RePt2 in Cmcm; HSE06; mean atomic volume: 14.7 Å^3/atom